Crystal, Symmetry, Functional, Result
SnNb3Se6, P6_322, r2SCAN, reflectance (450 nm) 42 %; reflectance (550 nm) 37 %; reflectance (633 nm) 38 %; reflectance (650 nm) 39 %
RbNaCd3O4, Cm, r2SCAN, mean electron mass 0.26 electron masses
Y4Ir2In5, P2/m, r2SCAN, mean Bader charge (Y) 1.62 e; mean Bader charge (Ir) -1.83 e; mean Bader charge (In) -0.56 e
AgCdScBr6, P-31c, r²SCAN+rVV10 shifted to the HSE06 gap, refractive index at 589 nm (across c) 2.15; refractive index at 589 nm (along c) 2.14
Y3CrSe6, Pnnm, r2SCAN, energy above hull 22 meV/atom; cohesive energy 4.94 eV/atom; density 5.72 g/cm³
Na5Pr4Si4O16F, I-4, r2SCAN, mean Bader basin volume (Na) 9.1 Å³; mean Bader basin volume (Pr) 16.3 Å³; mean Bader basin volume (Si) 2.8 Å³; mean Bader basin volume (O) 16.4 Å³; mean Bader basin volume (F) 13.0 Å³
LiMn3Se2S4, P-3m1, r²SCAN+rVV10, field gradient Vzz (Li) 0.01 ×10²¹ V/m²; field gradient Vzz (Se) -3.12 ×10²¹ V/m²; field gradient's asymmetry (Se) 0.00
FeAl, R-3m, r2SCAN, mean Bader charge (Fe) -1.05 e; mean Bader charge (Al) 1.05 e
Sc3IrPd2Sn3, P-62m, r2SCAN, energy of formation -0.89 eV per atom
Rh5IrZn4, P4/mmm, r2SCAN, volume 13.4 Å³ per atom
SrLaZnGa, F-43m, r2SCAN, mean Bader basin volume (Sr) 20.0 Å³; mean Bader basin volume (La) 26.8 Å³; mean Bader basin volume (Zn) 29.6 Å³; mean Bader basin volume (Ga) 34.9 Å³
Ba2BiFeO5, Cmc21, r²SCAN+U, mean Bader basin volume (Ba) 23.9 Å³; mean Bader basin volume (Bi) 19.9 Å³; mean Bader basin volume (Fe) 10.2 Å³; mean Bader basin volume (O) 15.9 Å³
Cs2AgPuBr6, P-3m1, r²SCAN+rVV10, magnetisation 0.17 T
TaVAl, Imma, r2SCAN, volume 15.4 Å³ per atom
Y2CoNi2, Immm, r2SCAN, plasma frequency 2.68 eV; rms Fermi velocity 2.76 ×10⁵ m/s; resistivity times mean free path 20.7 ×10⁻¹⁶ Ω m²; lowest plasma frequency 2.30 eV; highest plasma frequency 3.07 eV; resistivity times mean free path along best axis 17.6 ×10⁻¹⁶ Ω m²
NaBa2LaS4, P2/m, r²SCAN+rVV10, nearest neighbours (La–S) 2.89 Å; nearest neighbours (Na–S) 2.97 Å; nearest neighbours (Ba–S) 3.11 Å